First-principles data

NiSn(PO4)2 (#11) was studied in HSE, where its theoretical lowest direct bandgap equals 4.62 eV and its theoretical electronic band gap Eg with SOC included equals 4.57 eV.